Simulation summary

| Crystal | Symmetry | Method | Electronic part of the relative permittivity at the r²SCAN level |
|---|---|---|---|
| orthorhombic LaCdAsSe | Pmmn, No. 59 | DFT-r2SCAN | 10.17 |
| tetragonal KGaTe2 | I4/mcm, No. 140 | DFT-r2SCAN | 6.87 |
| monoclinic GeSi2O6 | C2/c, No. 15 | DFT-r2SCAN | 2.47 |
| monoclinic yttrium oxysulfate | C2/c, No. 15 | DFT-r2SCAN | 3.51 |